Simulation summary

1. tetragonal Ag₂WSe₄ in I-42m: hybrid DFT (HSE06) calculated bandgap energy 1.61 eV
2. orthorhombic RbCdZrF₇ in Cmcm: DFT (r2SCAN) optical dielectric constant 2.25, lowest zone-centre optical mode frequency -43 cm^-1, wavenumber of the highest vibrational mode at the Brillouin zone center with TO–LO splitting 601 cm^-1
3. triclinic Na₃Sn₂Cl₇ in P1: r²SCAN+rVV10 static dielectric constant 11.0
4. trigonal Lu₂AgCuTe₄ in P3m1: r²SCAN+rVV10 static dielectric constant 15.7